Computed values

FeNiLi2F7 (Imma, #74); PBE+U; energy of formation: -2.71 eV per atom
Co3C (Pnma); DFT (PBEsol); energy of formation: 0.04 eV per atom [experiment: formation enthalpy = 3.95 kcal/mol, or 0.0428 eV/atom (298 K)]